{"compound": "the gas-phase dissociative ionization e⁻ + IrHCl2 → IrCl2 + H⁺ + 2 e⁻", "method": "CCSD(T)//ωB97X-D3(BJ)", "remark": "not checked against measurements", "thermochemical threshold energy at 0 K [eV]": 16.34}